First-principles data

When fluorite-type EuCl2 is calculated with harmonic phonons (r2SCAN+rVV10, with PBE+U's Born charges), the frequency of the lowest-lying optic mode at the Brillouin-zone centre (r²SCAN, imaginary taken as negative) is 130 cm^-1, the maximum Γ-point phonon frequency ω_max (r²SCAN, no non-analytic term correction) is 196 cm^-1, the softest cell-doubling zone-boundary phonon in r2SCAN (imaginary frequencies given as negative) is 53 cm^-1, the largest imaginary phonon frequency (r2SCAN, given as negative, 0 if none) is 0 cm^-1, the maximum phonon energy ħω_max (r²SCAN) is 219 cm^-1 and the average phonon frequency (r2SCAN) is 132 cm^-1.

We ran r2SCAN, harmonic on hexagonal LiBaBi (P63/mmc, #194) and found that its frequency of the lowest-lying optic mode at the Brillouin-zone centre (r²SCAN, imaginary taken as negative) is 55 cm^-1, its maximum Γ-point phonon frequency ω_max (r²SCAN, no non-analytic term correction) is 313 cm^-1, its softest cell-doubling zone-boundary phonon in r2SCAN (imaginary frequencies given as negative) is 31 cm^-1, its largest imaginary phonon frequency (r2SCAN, given as negative, 0 if none) is 0 cm^-1, its maximum phonon energy ħω_max (r²SCAN) is 327 cm^-1 and its average phonon frequency (r2SCAN) is 137 cm^-1.

When Ho2NiAl3 (R-3m) (element: Ni) is calculated with r2SCAN, harmonic, the frequency of the lowest-lying optic mode at the Brillouin-zone centre (r²SCAN, imaginary taken as negative) is 106 cm^-1, the maximum Γ-point phonon frequency ω_max (r²SCAN, no non-analytic term correction) is 387 cm^-1, the softest cell-doubling zone-boundary phonon in r2SCAN (imaginary frequencies given as negative) is 74 cm^-1, the largest imaginary phonon frequency (r2SCAN, given as negative, 0 if none) is 0 cm^-1, the maximum phonon energy ħω_max (r²SCAN) is 388 cm^-1 and the average phonon frequency (r2SCAN) is 182 cm^-1.

We ran r2SCAN, harmonic on orthorhombic ZnRu2Se4S (Pca21, #29) and found that its frequency of the lowest-lying optic mode at the Brillouin-zone centre (r²SCAN, imaginary taken as negative) is 57 cm^-1, its maximum Γ-point phonon frequency ω_max (r²SCAN, no non-analytic term correction) is 360 cm^-1, its softest cell-doubling zone-boundary phonon in r2SCAN (imaginary frequencies given as negative) is 27 cm^-1, its largest imaginary phonon frequency (r2SCAN, given as negative, 0 if none) is 0 cm^-1, its maximum phonon energy ħω_max (r²SCAN) is 361 cm^-1 and its average phonon frequency (r2SCAN) is 207 cm^-1.

We ran r2SCAN, harmonic on tetragonal KVN2 (I-42d, #122) and found that its frequency of the lowest-lying optic mode at the Brillouin-zone centre (r²SCAN, imaginary taken as negative) is 68 cm^-1, its maximum Γ-point phonon frequency ω_max (r²SCAN, no non-analytic term correction) is 1031 cm^-1, its softest cell-doubling zone-boundary phonon in r2SCAN (imaginary frequencies given as negative) is -34 cm^-1, its largest imaginary phonon frequency (r2SCAN, given as negative, 0 if none) is -34 cm^-1 and its maximum phonon energy ħω_max (r²SCAN) is 1037 cm^-1.

We ran r2SCAN, harmonic on hexagonal SrAgP (P63/mmc, #194) (element: Sr) and found that its frequency of the lowest-lying optic mode at the Brillouin-zone centre (r²SCAN, imaginary taken as negative) is 77 cm^-1, its maximum Γ-point phonon frequency ω_max (r²SCAN, no non-analytic term correction) is 241 cm^-1, its softest cell-doubling zone-boundary phonon in r2SCAN (imaginary frequencies given as negative) is 47 cm^-1, its largest imaginary phonon frequency (r2SCAN, given as negative, 0 if none) is 0 cm^-1, its maximum phonon energy ħω_max (r²SCAN) is 294 cm^-1 and its average phonon frequency (r2SCAN) is 142 cm^-1.

We ran r2SCAN, harmonic on orthorhombic NaGaH2 (Pnma, #62) and found that its frequency of the lowest-lying optic mode at the Brillouin-zone centre (r²SCAN, imaginary taken as negative) is -23 cm^-1, its maximum Γ-point phonon frequency ω_max (r²SCAN, no non-analytic term correction) is 1707 cm^-1, its softest cell-doubling zone-boundary phonon in r2SCAN (imaginary frequencies given as negative) is 8 cm^-1 and its maximum phonon energy ħω_max (r²SCAN) is 1708 cm^-1.

When hexagonal LaPtGe (P-6m2, #187) is calculated with r2SCAN, harmonic, the frequency of the lowest-lying optic mode at the Brillouin-zone centre (r²SCAN, imaginary taken as negative) is 81 cm^-1, the maximum Γ-point phonon frequency ω_max (r²SCAN, no non-analytic term correction) is 203 cm^-1, the softest cell-doubling zone-boundary phonon in r2SCAN (imaginary frequencies given as negative) is 43 cm^-1, the largest imaginary phonon frequency (r2SCAN, given as negative, 0 if none) is 0 cm^-1, the maximum phonon energy ħω_max (r²SCAN) is 216 cm^-1 and the average phonon frequency (r2SCAN) is 107 cm^-1.

When orthorhombic LiNbN2 (Pmma, #51) is calculated with r2SCAN, harmonic, the frequency of the lowest-lying optic mode at the Brillouin-zone centre (r²SCAN, imaginary taken as negative) is -99 cm^-1, the maximum Γ-point phonon frequency ω_max (r²SCAN, no non-analytic term correction) is 693 cm^-1, the softest cell-doubling zone-boundary phonon in r2SCAN (imaginary frequencies given as negative) is -53 cm^-1, the largest imaginary phonon frequency (r2SCAN, given as negative, 0 if none) is -99 cm^-1 and the maximum phonon energy ħω_max (r²SCAN) is 867 cm^-1.

We ran r2SCAN, harmonic on orthorhombic RbBeAuS2 (Cccm, #66) and found that its frequency of the lowest-lying optic mode at the Brillouin-zone centre (r²SCAN, imaginary taken as negative) is 36 cm^-1, its maximum Γ-point phonon frequency ω_max (r²SCAN, no non-analytic term correction) is 568 cm^-1, its softest cell-doubling zone-boundary phonon in r2SCAN (imaginary frequencies given as negative) is 25 cm^-1, its largest imaginary phonon frequency (r2SCAN, given as negative, 0 if none) is 0 cm^-1, its maximum phonon energy ħω_max (r²SCAN) is 568 cm^-1 and its average phonon frequency (r2SCAN) is 220 cm^-1.

When tetragonal Na3BeH5 (I4/mcm, #140) is calculated with r2SCAN, harmonic, the frequency of the lowest-lying optic mode at the Brillouin-zone centre (r²SCAN, imaginary taken as negative) is 66 cm^-1, the maximum Γ-point phonon frequency ω_max (r²SCAN, no non-analytic term correction) is 1715 cm^-1, the softest cell-doubling zone-boundary phonon in r2SCAN (imaginary frequencies given as negative) is -137 cm^-1, the largest imaginary phonon frequency (r2SCAN, given as negative, 0 if none) is -137 cm^-1 and the maximum phonon energy ħω_max (r²SCAN) is 1748 cm^-1.

When MgTiN2 (R-3m) is calculated with r2SCAN, harmonic, the frequency of the lowest-lying optic mode at the Brillouin-zone centre (r²SCAN, imaginary taken as negative) is -49 cm^-1, the maximum Γ-point phonon frequency ω_max (r²SCAN, no non-analytic term correction) is 697 cm^-1, the softest cell-doubling zone-boundary phonon in r2SCAN (imaginary frequencies given as negative) is -99 cm^-1, the largest imaginary phonon frequency (r2SCAN, given as negative, 0 if none) is -99 cm^-1 and the maximum phonon energy ħω_max (r²SCAN) is 722 cm^-1.

We ran r2SCAN+rVV10, harmonic on LiMg3S2Br3 (P3m1) and found that its frequency of the lowest-lying optic mode at the Brillouin-zone centre (r²SCAN, imaginary taken as negative) is 26 cm^-1, its maximum Γ-point phonon frequency ω_max (r²SCAN, no non-analytic term correction) is 437 cm^-1, its softest cell-doubling zone-boundary phonon in r2SCAN (imaginary frequencies given as negative) is 12 cm^-1, its largest imaginary phonon frequency (r2SCAN, given as negative, 0 if none) is 0 cm^-1, its maximum phonon energy ħω_max (r²SCAN) is 478 cm^-1 and its average phonon frequency (r2SCAN) is 197 cm^-1.

We ran r2SCAN+rVV10, harmonic on RhO(OH) (Pmn21) and found that its frequency of the lowest-lying optic mode at the Brillouin-zone centre (r²SCAN, imaginary taken as negative) is 207 cm^-1, its maximum Γ-point phonon frequency ω_max (r²SCAN, no non-analytic term correction) is 1698 cm^-1, its softest cell-doubling zone-boundary phonon in r2SCAN (imaginary frequencies given as negative) is 129 cm^-1, its largest imaginary phonon frequency (r2SCAN, given as negative, 0 if none) is 0 cm^-1, its maximum phonon energy ħω_max (r²SCAN) is 1890 cm^-1 and its average phonon frequency (r2SCAN) is 696 cm^-1.

When tetragonal LiBF4 (I-42m, #121) is calculated with r2SCAN+rVV10, harmonic (remark: relaxed again to a c axis 12% shorter than its try's), the frequency of the lowest-lying optic mode at the Brillouin-zone centre (r²SCAN, imaginary taken as negative) is 153 cm^-1, the maximum Γ-point phonon frequency ω_max (r²SCAN, no non-analytic term correction) is 1041 cm^-1, the softest cell-doubling zone-boundary phonon in r2SCAN (imaginary frequencies given as negative) is 34 cm^-1, the largest imaginary phonon frequency (r2SCAN, given as negative, 0 if none) is -46 cm^-1 and the maximum phonon energy ħω_max (r²SCAN) is 1178 cm^-1.

We ran r2SCAN, harmonic on Ruddlesden-Popper Ba2PbO4 (I4/mmm) and found that its frequency of the lowest-lying optic mode at the Brillouin-zone centre (r²SCAN, imaginary taken as negative) is 72 cm^-1, its maximum Γ-point phonon frequency ω_max (r²SCAN, no non-analytic term correction) is 557 cm^-1, its softest cell-doubling zone-boundary phonon in r2SCAN (imaginary frequencies given as negative) is -56 cm^-1, its largest imaginary phonon frequency (r2SCAN, given as negative, 0 if none) is -56 cm^-1 and its maximum phonon energy ħω_max (r²SCAN) is 644 cm^-1.

We ran r2SCAN+rVV10, harmonic on B2O3 (Cc) and found that its frequency of the lowest-lying optic mode at the Brillouin-zone centre (r²SCAN, imaginary taken as negative) is 47 cm^-1, its maximum Γ-point phonon frequency ω_max (r²SCAN, no non-analytic term correction) is 1307 cm^-1, its softest cell-doubling zone-boundary phonon in r2SCAN (imaginary frequencies given as negative) is 31 cm^-1, its largest imaginary phonon frequency (r2SCAN, given as negative, 0 if none) is 0 cm^-1, its maximum phonon energy ħω_max (r²SCAN) is 1619 cm^-1 and its average phonon frequency (r2SCAN) is 710 cm^-1.

We ran r2SCAN+rVV10, harmonic on orthorhombic Sc2SnF8 (Cmc21, #36) and found that its frequency of the lowest-lying optic mode at the Brillouin-zone centre (r²SCAN, imaginary taken as negative) is 30 cm^-1, its maximum Γ-point phonon frequency ω_max (r²SCAN, no non-analytic term correction) is 647 cm^-1, its softest cell-doubling zone-boundary phonon in r2SCAN (imaginary frequencies given as negative) is -39 cm^-1, its largest imaginary phonon frequency (r2SCAN, given as negative, 0 if none) is -39 cm^-1 and its maximum phonon energy ħω_max (r²SCAN) is 661 cm^-1.

We ran r2SCAN, harmonic on trigonal TlWF7 (P3, #143) and found that its frequency of the lowest-lying optic mode at the Brillouin-zone centre (r²SCAN, imaginary taken as negative) is 8 cm^-1, its maximum Γ-point phonon frequency ω_max (r²SCAN, no non-analytic term correction) is 700 cm^-1, its softest cell-doubling zone-boundary phonon in r2SCAN (imaginary frequencies given as negative) is -26 cm^-1, its largest imaginary phonon frequency (r2SCAN, given as negative, 0 if none) is -26 cm^-1 and its maximum phonon energy ħω_max (r²SCAN) is 701 cm^-1.

We ran r2SCAN, harmonic on rhombohedral LiAc2TaO6 (R-3, #148) and found that its frequency of the lowest-lying optic mode at the Brillouin-zone centre (r²SCAN, imaginary taken as negative) is -47 cm^-1, its maximum Γ-point phonon frequency ω_max (r²SCAN, no non-analytic term correction) is 754 cm^-1, its softest cell-doubling zone-boundary phonon in r2SCAN (imaginary frequencies given as negative) is 18 cm^-1, its largest imaginary phonon frequency (r2SCAN, given as negative, 0 if none) is -47 cm^-1 and its maximum phonon energy ħω_max (r²SCAN) is 754 cm^-1.

We ran r2SCAN, harmonic on NaHSO4 (P1) and found that its frequency of the lowest-lying optic mode at the Brillouin-zone centre (r²SCAN, imaginary taken as negative) is 88 cm^-1, its maximum Γ-point phonon frequency ω_max (r²SCAN, no non-analytic term correction) is 3196 cm^-1, its softest cell-doubling zone-boundary phonon in r2SCAN (imaginary frequencies given as negative) is 25 cm^-1, its largest imaginary phonon frequency (r2SCAN, given as negative, 0 if none) is 0 cm^-1, its maximum phonon energy ħω_max (r²SCAN) is 3272 cm^-1 and its average phonon frequency (r2SCAN) is 639 cm^-1.

We ran r2SCAN+rVV10, harmonic on elpasolite Cs2NaYBr6 (Fm-3m) and found that its frequency of the lowest-lying optic mode at the Brillouin-zone centre (r²SCAN, imaginary taken as negative) is -13 cm^-1, its maximum Γ-point phonon frequency ω_max (r²SCAN, no non-analytic term correction) is 207 cm^-1, its softest cell-doubling zone-boundary phonon in r2SCAN (imaginary frequencies given as negative) is -10 cm^-1, its largest imaginary phonon frequency (r2SCAN, given as negative, 0 if none) is -13 cm^-1, its maximum phonon energy ħω_max (r²SCAN) is 237 cm^-1 and its r2SCAN octahedral tilt mode frequency (negative if imaginary) is -13 cm^-1.

We ran r2SCAN, harmonic on MgCu2-type HoAl2 (element: Al) and found that its frequency of the lowest-lying optic mode at the Brillouin-zone centre (r²SCAN, imaginary taken as negative) is 119 cm^-1, its maximum Γ-point phonon frequency ω_max (r²SCAN, no non-analytic term correction) is 405 cm^-1, its softest cell-doubling zone-boundary phonon in r2SCAN (imaginary frequencies given as negative) is 86 cm^-1, its largest imaginary phonon frequency (r2SCAN, given as negative, 0 if none) is 0 cm^-1, its maximum phonon energy ħω_max (r²SCAN) is 405 cm^-1 and its average phonon frequency (r2SCAN) is 200 cm^-1.

When monoclinic TlLu(CO3)2 (C2/c, #15) is calculated with r2SCAN, harmonic, the frequency of the lowest-lying optic mode at the Brillouin-zone centre (r²SCAN, imaginary taken as negative) is 33 cm^-1, the maximum Γ-point phonon frequency ω_max (r²SCAN, no non-analytic term correction) is 1537 cm^-1, the softest cell-doubling zone-boundary phonon in r2SCAN (imaginary frequencies given as negative) is 25 cm^-1, the largest imaginary phonon frequency (r2SCAN, given as negative, 0 if none) is 0 cm^-1, the maximum phonon energy ħω_max (r²SCAN) is 1641 cm^-1 and the average phonon frequency (r2SCAN) is 514 cm^-1.